Relaxed structures from a DFT study of these cases:
- the reaction La(SCH3)2* + Cl* + CH3SH(g) → La(SCH3)3* + HCl(g) at a top La atom (originally bonded to 8 Cl) on LaCl3(10-10)
- the reaction La(SCH3)3* → La vacancy + La(SCH3)3(g) at a top La atom (originally bonded to 8 Cl) on LaCl3(10-10)
- the reaction La* + 3 Cl* → La vacancy + LaCl3(g) at a top La atom (originally bonded to 8 Cl) on LaCl3(10-10)
- the reaction La* + 3 Cl* + 3 CH3SH(g) → La vacancy + La(SCH3)3(g) + 3 HCl(g) at a top La atom (originally bonded to 8 Cl) on LaCl3(10-10)
- the etch reaction LaCl3(s) + 3 CH3SH(g) → La(SCH3)3(g) + 3 HCl(g) of bulk LaCl3 (P63/m)
- a top La atom (originally bonded to 8 Cl) carrying 2 SCH3 (the surface has 2 Cl fewer) on LaCl3(10-10)
- a top La atom (originally bonded to 8 Cl) carrying 3 SCH3 (the surface has 3 Cl fewer) on LaCl3(10-10)

They can include metastable forms and reference structures, such as a clean host or a free molecule. Learned potentials proposed many of the starting structures, and made any amorphous part.

A slab (3 C, 69 Cl, 9 H, 24 La and 3 S atoms), relaxed in r2SCAN+rVV10 with the first 24 atoms held:
108
Lattice="14.9225 0 0 7.4612 13.1115 0 0 0 32.5" pbc="T T F"
Cl 4.605 1.092 6.001
Cl 12.065 1.092 6
Cl 4.604 5.463 6
Cl 12.065 5.463 6
Cl 12.065 9.834 6
Cl 19.526 9.833 6.001
Cl 1.692 1.092 7.381
Cl 9.152 1.092 7.381
Cl 9.153 5.463 7.381
Cl 16.614 5.463 7.381
Cl 9.153 9.833 7.381
Cl 16.614 9.833 7.381
La 3.735 3.277 7.649
La 11.196 3.277 7.649
La 11.196 7.648 7.649
La 18.657 7.647 7.649
La 11.196 12.018 7.649
La 18.657 12.018 7.649
Cl 6.613 3.278 7.957
Cl 14.074 3.277 7.956
Cl 6.613 7.648 7.957
Cl 14.074 7.648 7.956
Cl 14.074 12.018 7.957
Cl 21.535 12.018 7.956
Cl 4.5 1.093 9.487
Cl 11.957 1.092 9.482
Cl 4.499 5.461 9.485
Cl 11.957 5.463 9.483
Cl 11.959 9.835 9.485
Cl 19.418 9.831 9.483
La 7.43 1.091 9.77
La 14.888 1.092 9.771
La 7.429 5.464 9.769
La 14.888 5.462 9.769
La 7.426 9.833 9.768
La 14.889 9.833 9.769
Cl 1.935 3.279 9.97
Cl 9.395 3.277 9.975
Cl 9.396 7.647 9.969
Cl 16.856 7.649 9.97
Cl 9.396 12.017 9.97
Cl 16.856 12.018 9.973
Cl 6.291 3.278 11.389
Cl 13.741 3.279 11.375
Cl 6.284 7.642 11.383
Cl 13.739 7.652 11.38
Cl 13.75 12.021 11.39
Cl 21.203 12.016 11.374
Cl 1.175 1.095 12.468
Cl 8.638 1.087 12.486
Cl 8.632 5.472 12.482
Cl 16.086 5.468 12.471
Cl 8.626 9.825 12.468
Cl 16.083 9.83 12.477
Cl 5.523 1.097 13.883
Cl 12.97 1.087 13.872
Cl 5.52 5.463 13.887
Cl 12.972 5.468 13.876
Cl 12.972 9.839 13.884
Cl 20.428 9.822 13.875
La 7.505 3.282 14.078
La 14.932 3.273 14.081
La 14.928 7.643 14.081
La 7.474 7.657 14.089
La 7.486 12.019 14.072
La 14.947 12.015 14.094
Cl 2.953 3.279 14.374
Cl 10.426 3.285 14.39
Cl 17.864 7.636 14.374
Cl 10.397 7.675 14.375
Cl 10.422 12.021 14.373
Cl 17.867 11.995 14.394
Cl 0.848 1.091 15.91
Cl 8.269 1.115 15.934
Cl 8.284 5.447 15.933
Cl 15.758 5.461 15.903
Cl 8.302 9.839 15.904
Cl 15.733 9.825 15.907
La 3.72 1.092 16.186
La 11.148 1.08 16.242
La 3.71 5.468 16.193
La 11.164 5.487 16.225
La 11.177 9.834 16.204
La 18.612 9.82 16.221
Cl 5.741 3.282 16.473
S 13.184 3.278 16.5
Cl 5.754 7.649 16.492
Cl 13.217 7.661 16.489
Cl 13.213 12.025 16.487
S 20.658 12 16.456
Cl 2.844 3.271 17.87
Cl 17.76 7.607 17.882
Cl 10.292 7.707 17.89
Cl 10.298 12.038 17.87
Cl 17.738 11.97 17.934
H 8.077 3.251 18.031
S 10.508 3.303 18.034
C 14.037 3.288 18.109
H 14.713 4.139 18.147
C 21.426 11.945 18.105
H 14.615 2.371 18.211
H 7.023 10.997 18.229
H 22.15 12.754 18.186
C 8.849 3.327 18.792
H 13.287 3.357 18.896
H 20.646 12.052 18.858
H 8.726 4.259 19.341
H 8.766 2.488 19.48

A slab (3 C, 69 Cl, 9 H, 24 La and 3 S atoms), relaxed in r2SCAN+rVV10 with the first 24 atoms held:
108
Lattice="14.9225 0 0 7.4612 13.1115 0 0 0 32.5" pbc="T T F"
Cl 4.605 1.092 6.001
Cl 12.065 1.092 6
Cl 4.604 5.463 6
Cl 12.065 5.463 6
Cl 12.065 9.834 6
Cl 19.526 9.833 6.001
Cl 1.692 1.092 7.381
Cl 9.152 1.092 7.381
Cl 9.153 5.463 7.381
Cl 16.614 5.463 7.381
Cl 9.153 9.833 7.381
Cl 16.614 9.833 7.381
La 3.735 3.277 7.649
La 11.196 3.277 7.649
La 11.196 7.648 7.649
La 18.657 7.647 7.649
La 11.196 12.018 7.649
La 18.657 12.018 7.649
Cl 6.613 3.278 7.957
Cl 14.074 3.277 7.956
Cl 6.613 7.648 7.957
Cl 14.074 7.648 7.956
Cl 14.074 12.018 7.957
Cl 21.535 12.018 7.956
Cl 4.5 1.092 9.485
Cl 11.956 1.092 9.481
Cl 4.498 5.46 9.484
Cl 11.958 5.465 9.483
Cl 11.961 9.834 9.485
Cl 19.418 9.832 9.483
La 7.431 1.093 9.769
La 14.888 1.091 9.77
La 7.428 5.465 9.768
La 14.888 5.463 9.768
La 7.426 9.833 9.772
La 14.891 9.833 9.77
Cl 1.934 3.278 9.967
Cl 9.396 3.278 9.973
Cl 9.396 7.647 9.969
Cl 16.857 7.647 9.971
Cl 9.396 12.018 9.971
Cl 16.858 12.019 9.972
Cl 6.291 3.275 11.387
Cl 13.737 3.279 11.375
Cl 6.281 7.643 11.382
Cl 13.748 7.652 11.385
Cl 13.755 12.021 11.388
Cl 21.204 12.018 11.376
Cl 1.169 1.102 12.467
Cl 8.643 1.092 12.484
Cl 8.625 5.472 12.476
Cl 16.082 5.455 12.468
Cl 8.625 9.824 12.469
Cl 16.098 9.828 12.479
Cl 5.536 1.091 13.889
Cl 12.98 1.095 13.869
Cl 5.522 5.453 13.89
Cl 12.981 5.473 13.876
Cl 12.99 9.842 13.881
Cl 20.438 9.821 13.876
La 7.501 3.282 14.081
La 14.922 3.273 14.076
La 7.472 7.65 14.09
La 14.946 7.644 14.089
La 7.479 12.018 14.081
La 14.972 12.018 14.082
Cl 2.947 3.274 14.366
Cl 10.401 3.3 14.37
Cl 17.861 7.615 14.368
Cl 10.404 7.666 14.365
Cl 10.415 12.021 14.365
Cl 17.888 12.009 14.384
Cl 0.836 1.099 15.9
Cl 8.302 5.448 15.928
Cl 15.745 5.448 15.901
Cl 8.301 9.834 15.904
Cl 15.752 9.851 15.926
Cl 8.296 1.094 15.958
La 3.704 1.094 16.184
La 11.174 1.107 16.232
La 3.699 5.455 16.202
La 11.186 5.479 16.209
La 11.177 9.829 16.188
La 18.632 9.808 16.223
Cl 5.747 3.271 16.472
Cl 13.206 3.29 16.491
Cl 5.763 7.621 16.491
Cl 13.227 7.671 16.481
Cl 13.209 12.025 16.469
S 20.652 12.013 16.494
Cl 2.843 3.257 17.863
Cl 17.752 7.591 17.879
Cl 10.299 7.689 17.867
Cl 10.31 12.022 17.863
H 8.118 3.128 17.996
S 10.546 3.342 18.046
H 15.54 12.042 18.02
S 17.973 11.986 18.021
C 21.5 12.033 18.107
H 22.161 12.896 18.149
H 7.168 11.124 18.206
C 8.86 3.41 18.738
C 16.314 11.954 18.779
H 20.746 12.09 18.889
H 8.659 4.422 19.085
H 16.188 11.016 19.317
H 16.233 12.783 19.479
H 8.809 2.727 19.584

A slab (3 C, 69 Cl, 9 H, 24 La and 3 S atoms), relaxed in r2SCAN+rVV10 with the first 24 atoms held:
108
Lattice="14.9225 0 0 7.4612 13.1115 0 0 0 32.5" pbc="T T F"
Cl 4.605 1.092 6.001
Cl 12.065 1.092 6
Cl 4.604 5.463 6
Cl 12.065 5.463 6
Cl 12.065 9.834 6
Cl 19.526 9.833 6.001
Cl 1.692 1.092 7.381
Cl 9.152 1.092 7.381
Cl 9.153 5.463 7.381
Cl 16.614 5.463 7.381
Cl 9.153 9.833 7.381
Cl 16.614 9.833 7.381
La 3.735 3.277 7.649
La 11.196 3.277 7.649
La 11.196 7.648 7.649
La 18.657 7.647 7.649
La 11.196 12.018 7.649
La 18.657 12.018 7.649
Cl 6.613 3.278 7.957
Cl 14.074 3.277 7.956
Cl 6.613 7.648 7.957
Cl 14.074 7.648 7.956
Cl 14.074 12.018 7.957
Cl 21.535 12.018 7.956
Cl 4.498 1.092 9.484
Cl 11.959 1.093 9.48
Cl 4.498 5.459 9.484
Cl 11.955 5.463 9.482
Cl 11.959 9.837 9.485
Cl 19.416 9.833 9.482
La 7.43 1.093 9.783
La 14.89 1.092 9.765
La 7.428 5.456 9.774
La 14.887 5.467 9.763
La 7.426 9.829 9.763
La 14.889 9.839 9.774
Cl 1.934 3.281 9.968
Cl 9.398 3.267 9.983
Cl 9.396 7.642 9.968
Cl 16.857 7.654 9.968
Cl 9.395 12.015 9.968
Cl 16.858 12.029 9.984
Cl 6.291 3.268 11.391
Cl 13.738 3.282 11.366
Cl 6.278 7.639 11.372
Cl 13.739 7.656 11.373
Cl 13.752 12.03 11.391
Cl 21.199 12.013 11.365
Cl 1.174 1.092 12.455
Cl 8.621 5.46 12.486
Cl 16.086 5.483 12.46
Cl 8.626 9.812 12.458
Cl 16.082 9.835 12.485
Cl 8.629 1.094 12.565
Cl 5.479 1.095 13.884
Cl 12.964 1.092 13.858
Cl 5.496 5.474 13.878
Cl 12.961 5.479 13.862
Cl 12.958 9.822 13.877
Cl 20.422 9.815 13.858
La 7.48 12.011 14.049
La 7.468 3.284 14.131
La 14.941 3.285 14.052
La 7.462 7.645 14.076
La 14.923 7.652 14.076
La 14.929 12.013 14.126
Cl 2.939 3.291 14.356
Cl 10.425 3.292 14.419
Cl 10.396 7.649 14.37
Cl 17.856 7.648 14.37
Cl 10.401 12.006 14.355
Cl 17.888 12.004 14.415
Cl 0.828 1.092 15.888
Cl 8.272 5.471 15.93
Cl 15.752 5.477 15.891
Cl 8.291 9.821 15.889
Cl 15.734 9.829 15.929
S 8.293 1.088 16.008
La 3.671 1.093 16.157
La 11.198 1.092 16.245
La 3.69 5.484 16.19
La 11.16 5.479 16.217
La 11.152 9.815 16.19
La 18.621 9.821 16.214
S 13.217 3.307 16.441
S 20.679 11.989 16.438
Cl 5.698 3.321 16.467
Cl 13.205 7.647 16.485
Cl 5.743 7.652 16.487
Cl 13.158 11.98 16.464
C 7.708 1.052 17.733
H 6.632 1.182 17.765
Cl 2.805 3.262 17.851
Cl 17.752 7.614 17.884
Cl 10.289 7.685 17.884
Cl 10.268 12.036 17.851
Cl 10.37 3.338 17.98
Cl 17.835 11.963 17.981
C 13.989 3.317 18.088
C 21.459 11.94 18.081
H 7.98 0.093 18.166
H 14.626 2.441 18.192
H 14.603 4.21 18.191
H 7.082 11.005 18.192
H 22.16 12.768 18.167
H 8.184 1.87 18.269
H 13.201 3.31 18.841
H 20.68 12.016 18.839

A slab (3 C, 69 Cl, 9 H, 24 La and 3 S atoms), relaxed in r2SCAN+rVV10 with the first 24 atoms held:
108
Lattice="14.9225 0 0 7.4612 13.1115 0 0 0 32.5" pbc="T T F"
Cl 4.605 1.092 6.001
Cl 12.065 1.092 6
Cl 4.604 5.463 6
Cl 12.065 5.463 6
Cl 12.065 9.834 6
Cl 19.526 9.833 6.001
Cl 1.692 1.092 7.381
Cl 9.152 1.092 7.381
Cl 9.153 5.463 7.381
Cl 16.614 5.463 7.381
Cl 9.153 9.833 7.381
Cl 16.614 9.833 7.381
La 3.735 3.277 7.649
La 11.196 3.277 7.649
La 11.196 7.648 7.649
La 18.657 7.647 7.649
La 11.196 12.018 7.649
La 18.657 12.018 7.649
Cl 6.613 3.278 7.957
Cl 14.074 3.277 7.956
Cl 6.613 7.648 7.957
Cl 14.074 7.648 7.956
Cl 14.074 12.018 7.957
Cl 21.535 12.018 7.956
Cl 4.499 1.091 9.486
Cl 11.957 1.093 9.484
Cl 4.497 5.461 9.485
Cl 11.957 5.465 9.484
Cl 11.961 9.834 9.486
Cl 19.418 9.833 9.484
La 7.43 1.093 9.768
La 14.889 1.091 9.771
La 7.426 5.464 9.77
La 14.888 5.462 9.767
La 7.427 9.833 9.772
La 14.891 9.831 9.768
Cl 1.935 3.278 9.968
Cl 9.396 3.279 9.973
Cl 9.395 7.647 9.971
Cl 16.858 7.648 9.97
Cl 9.396 12.017 9.973
Cl 16.857 12.018 9.973
Cl 6.285 3.277 11.386
Cl 13.741 3.282 11.375
Cl 6.279 7.645 11.384
Cl 13.75 7.651 11.384
Cl 13.753 12.018 11.385
Cl 21.206 12.017 11.38
Cl 1.173 1.101 12.467
Cl 8.638 1.098 12.476
Cl 8.619 5.468 12.475
Cl 16.089 5.46 12.468
Cl 8.627 9.823 12.474
Cl 16.1 9.826 12.477
Cl 5.518 1.088 13.878
Cl 12.984 1.103 13.872
Cl 5.514 5.458 13.892
Cl 12.982 5.472 13.878
Cl 12.987 9.833 13.884
Cl 20.44 9.826 13.886
La 7.481 3.277 14.089
La 14.935 3.279 14.074
La 7.472 7.648 14.091
La 14.95 7.644 14.089
La 7.48 12.021 14.086
La 14.968 12.018 14.073
Cl 2.952 3.278 14.371
Cl 10.391 3.309 14.386
Cl 17.864 7.625 14.378
Cl 10.406 7.654 14.375
Cl 10.414 12.018 14.371
Cl 17.893 12.01 14.384
Cl 0.842 1.1 15.903
Cl 8.273 1.067 15.913
Cl 8.298 5.452 15.921
Cl 15.756 5.455 15.901
Cl 8.303 9.83 15.909
Cl 15.753 9.855 15.928
La 3.715 1.098 16.186
La 11.161 1.118 16.222
La 3.71 5.459 16.211
La 11.182 5.471 16.215
La 11.178 9.828 16.19
La 18.63 9.817 16.232
Cl 5.755 3.269 16.484
Cl 13.231 3.307 16.481
Cl 5.761 7.63 16.496
Cl 13.23 7.657 16.484
Cl 13.206 12.018 16.468
S 20.653 12.021 16.504
Cl 2.841 3.26 17.866
S 10.228 3.29 17.945
Cl 17.756 7.599 17.889
Cl 10.318 7.682 17.876
Cl 10.308 12.023 17.865
H 15.547 11.836 18.037
S 17.973 12.03 18.028
C 21.507 12.032 18.113
H 7.258 11.179 18.164
H 22.086 12.95 18.198
C 16.309 12.071 18.776
H 20.758 11.978 18.9
H 11.932 1.922 19.063
C 11.485 2.912 19.219
H 12.29 3.644 19.228
H 16.128 13.067 19.175
H 16.27 11.342 19.583
H 10.991 2.899 20.188

A molecule (3 C, 9 H, 1 La and 3 S atoms), relaxed in r2SCAN+rVV10:
16
pbc="F F F"
La 0.014 -0.002 -0.036
S -2.378 -0.726 -0.984
C -2.728 1.048 -1.223
H -3.586 1.346 -0.623
H -1.888 1.703 -0.928
H -2.934 1.251 -2.272
S 1.719 -1.861 0.853
C 0.482 -3.11 0.37
H 0.907 -3.795 -0.361
H -0.425 -2.674 -0.089
H 0.155 -3.672 1.242
S 0.647 2.589 0.154
C 2.244 2.062 0.86
H 3.064 2.423 0.242
H 2.355 2.453 1.869
H 2.352 0.965 0.927

A molecule (3 C, 9 H, 1 La and 3 S atoms), relaxed in r2SCAN+rVV10:
16
pbc="F F F"
La 1.04 0.112 -0.575
S -1.419 -0.896 -0.933
C -2.098 0.78 -1.188
H -1.327 1.566 -1.17
H -2.593 0.831 -2.156
H -2.818 1.013 -0.406
S 1.198 2.664 0.248
C -0.065 2.093 1.427
H 0.301 2.196 2.446
H -0.988 2.659 1.31
H -0.363 1.027 1.315
S 2.811 -1.551 0.511
C 1.754 -2.902 -0.107
H 2.328 -3.551 -0.766
H 0.875 -2.555 -0.68
H 1.364 -3.486 0.725
